First-principles data

Sn2As3P (Imm2), temperature: 300 / r2SCAN+rVV10 / phonon thermal conductivity along the c axis at 300 K from r2SCAN Boltzmann transport calculations: 2.40 W m-1 K-1
ZnBe31O32 (P-43m), temperature: 300 / r2SCAN / phonon thermal conductivity along the c axis at 300 K from r2SCAN Boltzmann transport calculations: 97.55 W m-1 K-1
Be2B2O5 (Imm2), temperature: 300 / r2SCAN / phonon thermal conductivity along the c axis at 300 K from r2SCAN Boltzmann transport calculations: 52.48 W m-1 K-1
scheelite-type cerium(IV) germanate, temperature: 300 / r2SCAN / phonon thermal conductivity along the c axis at 300 K from r2SCAN Boltzmann transport calculations: 6.11 W m-1 K-1